Computed values

Crystal  System  Functional  Remark  Result
alpha-cristobalite SiO₂ (101) surface, single silanol coverage 4.9 /nm²  reaction O-V(NMe2)3* → O-VH(NMe2)2* + MeN=CH2 (β-hydride elimination; following O-H* + V(NMe2)4 → O-V(NMe2)3* + HNMe2; the grafted V is bonded to one O of the surface), 1.63 nm² surface cell  ωB97M-V//r²SCAN+rVV10  not checked against measurements; the initial surface has a lower form; the reference surface isn't in its lowest form  energy change of reaction, final state = separated products 2.04 eV; reaction energy to separated products at the most favorable site found 2.03 eV; surface reaction energy excluding product desorption 1.19 eV
the reaction Mo(C6H6)* → Mo(cyclo[CCHCHCHCHCH])* + H* on Si-terminated Mo3Si(110) precovered with 17.7 Si per nm²  1.35 nm² cell  r²SCAN+rVV10//rev-vdW-DF2  this method puts whole depositions too far uphill; the surface itself rearranges; the layer rearranges into a lower form than its reference; the search may have missed a lower arrangement of the layer  reaction energy with each species adsorbed separately -0.17 eV
fluorinated monoclinic HfO2(-111), with 18.3 F per nm²  ligand transfer F* + B(OCH3)3 → OCH3* + BF(OCH3)2, which hands OCH3 to a top Hf atom (originally bonded to 5 F and 3 O), 1.31 nm² cell  r²SCAN+rVV10  not checked against measurements; other bonds change too; the starting site has a lower form; the surface is metastable, as it has a lower form  reaction energy before product desorption, relative to the separated reactants -0.53 eV
reaction Zr(N(CH3)2)3(Cp)* + H* → Zr(N(CH3)2)2(Cp)* + HN(CH3)2* on Al-terminated D023-ZrAl3(110)  -  r²SCAN+rVV10//rev-vdW-DF2  this method puts whole depositions too far uphill  reaction energy with each species adsorbed separately -1.53 eV
surface reaction pentane-2,4-dionate(a) → CH₃C(O)CHC(CH₂)O(a) + H(a) over Al/Ru-terminated RuAl(110)  acac: acetylacetonate  rev-vdW-DF2  not checked against measurements  reaction energy with each species adsorbed separately -0.18 eV
the reaction HCOOH* → HCO* + OH* on Ir(111) precovered with 3.9 CO per nm²  1.03 nm² cell  rev-vdW-DF2  not checked against measurements  reaction energy with each species adsorbed separately 0.30 eV
fragmentation of surface-bound SiI₂CH₂CHCH₂ into CH₂CHCH₂ and SiI₂ adsorbates on NiSi(010) (Ni and Si in the terminating layer, unit cell edges b < a < c)  -  optB88-vdW//rev-vdW-DF2  not checked against measurements  reaction energy with each species adsorbed separately 0.08 eV
reaction Cu(hfac)(cod)* + O* → Cu(cod)* + CF3C(O)2CHC(CF3)O* on Cu(111)  cod: 1,5-cyclooctadiene, hfac: hexafluoroacetylacetonate  rev-vdW-DF2  this method puts whole depositions too far uphill  reaction energy with each species adsorbed separately -0.22 eV
dissociation of adsorbed Si₃H₈ into SiH₃SiHSiH₃* and H* on Si-terminated NbSi₂(101̄2) bearing 7.8 CH₃ per nm²  surface cell area 1.53 nm²  RPBE//rev-vdW-DF2  not checked against measurements; the surface itself rearranges; it may split as it lands; the layer rearranges into a higher form than its reference, and a lower one may exist; an adsorbed state may be short-lived; may include a further rebuilding of the surface  reaction energy with each species adsorbed separately 1.50 eV
reaction Al(iPr-amd)(CH3)* → Al(iPr-amd)* + CH3* on Al/Cu-terminated θ-CuAl2(101)  iPr-amd: N,N'-diisopropylacetamidinate  optB88-vdW//rev-vdW-DF2  this method puts whole depositions too far uphill  reaction energy with each species adsorbed separately 0.40 eV
SnO₂ (amorphous)  reaction Sn-O + NH3 → Sn-NH2 + H-O of one molecule with one Sn-O bond, attack on Sn bonded to 5 O, cleaving one typical 2.06 Å bond to O that links 3 Sn, at 119° and 131° to that bond  r²SCAN+rVV10  this method missed its lab check on reaction energies; a learned potential made the glass; other bonds change too; the search is unsure in glasses with a metal  net reaction energy E_rxn (reference: molecule in vacuum and empty glass matrix, negative values favorable) 1.97 eV
splitting of surface-bound HCOOH into surface-bound HCOO and H on the rhodium (111) surface already carrying 1.9 ethylcyclopentadienyl ligands per square nanometer  surface cell area 1.57 nm²  RPBE//rev-vdW-DF2  not checked against measurements  reaction energy with each species adsorbed separately -0.75 eV
reaction Hf(CpH)(NH2)Cl2* → Hf(CpH)(NH2)Cl* + Cl* on Hf/N-terminated HfN(100)  -  r²SCAN+rVV10//rev-vdW-DF2  this method puts whole depositions too far uphill  reaction energy with each species adsorbed separately 0.02 eV
amorphous GeSe  reaction Ge-Se + H2 → Ge-H + H-Se of one molecule with one Ge-Se bond, at one 2.52 Å bond picked as typical, with the attacked Ge bonded to 3 Se, and the leaving Se to 2 Ge at an angle of 109° to the bond  r²SCAN on r²SCAN+rVV10 geometries  the same calculation in r2SCAN+rVV10 missed its lab check on reaction energies; a learned potential made the glass; the attacked bond doesn't fully break; includes a lasting rearrangement of the glass  net reaction energy E_rxn (reference: molecule in vacuum and empty glass matrix, negative values favorable) 1.25 eV
clean GaSb(110)  etch step (*Br)(*Sb)GaBr2 → the surface without it + GaBr3(g) (GaBr3 leaving; once the site has reacted with 3 Br2), 1.58 nm² surface cell  RPBE//r²SCAN+rVV10  not checked against measurements  reaction energy to separated products at the most favorable site found -0.10 eV
the reaction Si3H8* + Br* → SiH3SiH2SiH2* + HBr* on Sc/Si-terminated ScSi(010) (axes c < a < b)  -  RPBE//rev-vdW-DF2  not checked against measurements; an adsorbate has partly split  reaction energy with each species adsorbed separately 2.30 eV
otherwise H-covered AlN(0001)  reaction OH* + H* → H2O(g) (recombinative desorption) at two neighbouring top atoms (Al-OH and Al-H), H on three top atoms in four, 1.00 nm² cell  rev-vdW-DF2//r²SCAN+rVV10  not checked against measurements  energy change of reaction, final state = separated products 3.72 eV; surface reaction energy excluding product desorption 2.06 eV; energy required to desorb the gaseous product 1.67 eV
amorphous silicon oxycarbide with 9% C and no H (modelled as Si42C10O64)  reaction Si-O + CH3OH → Si-OCH3 + H-O of one molecule with one Si-O bond, at one 1.63 Å bond picked as typical, with the attacked Si bonded to 4 O, and the leaving O to 2 Si at an angle of 134° to the bond  PBE0-D3(BJ) on r²SCAN+rVV10 geometries  the same calculation in r2SCAN+rVV10 missed its lab check on reaction energies; the glass is a bond-switching model  net reaction energy E_rxn (reference: molecule in vacuum and empty glass matrix, negative values favorable) 0.84 eV
otherwise clean GaN(101̄0) under +1.5% in-plane strain  reaction H* + H* → H2(g) (recombinative desorption) at two bonded surface atoms (Ga-H and N-H), 1.35 nm² surface cell  r²SCAN+rVV10  not checked against measurements  energy change of reaction, final state = separated products 1.90 eV; surface reaction energy excluding product desorption 1.75 eV; energy required to desorb the gaseous product 0.15 eV
hydrogenated amorphous carbon (a-C:H) with 36% H (modelled as C96H54)  reaction C-C + HBr → C-Br + H-C of one molecule with one C-C bond, lowest found in a search over such bonds  rev-vdW-DF2 on r²SCAN+rVV10 geometries  the same calculation in r2SCAN+rVV10 missed its lab check on reaction energies; the glass is a bond-switching model; the search may have missed a lower form  net reaction energy E_rxn (reference: molecule in vacuum and empty glass matrix, negative values favorable) -0.96 eV
MgSiO₃ (amorphous)  reaction Mg-O + NH3 → Mg-NH2 + H-O of one molecule with one Mg-O bond, for one 1.91 Å bond chosen for a low-energy transition state, attacked Mg bonded to 5 O, leaving O bonded to 1 Si and 2 Mg at 88° and 170° to that bond  rev-vdW-DF2 on r²SCAN+rVV10 geometries  the same calculation in r2SCAN+rVV10 missed its lab check on reaction energies; a learned potential made the glass; other bonds change too; the search is unsure in glasses with a metal; the attacked bond doesn't fully break  net reaction energy E_rxn (reference: molecule in vacuum and empty glass matrix, negative values favorable) -0.28 eV
reaction AlH(N(CH3)2)2* → Al(N(CH3)2)2* + H* on Al-terminated Ni2Al3(10-11)  -  RPBE//rev-vdW-DF2  this method puts whole depositions too far uphill  reaction energy with each species adsorbed separately 0.30 eV
La₂Si₂O₇ (amorphous)  reaction La-O + HCl → La-Cl + H-O of one molecule with one La-O bond, mean from a sample of 3 typical bonds  rev-vdW-DF2 on r²SCAN+rVV10 geometries  the same calculation in r2SCAN+rVV10 missed its lab check on reaction energies; a learned potential made the glass; the search is unsure in glasses with a metal; at some sites the attacked bond doesn't fully break; at some sites it includes a lasting rearrangement of the glass  net reaction energy E_rxn (reference: molecule in vacuum and empty glass matrix, negative values favorable) 0.06 eV
the reaction N2O* → NO* + N* on Mo(110) precovered with 2.9 (CH3)3CN per nm²  1.75 nm² cell  r²SCAN+rVV10//rev-vdW-DF2  not checked against measurements; an adsorbed state may be short-lived; it may split as it lands  reaction energy with each species adsorbed separately -2.82 eV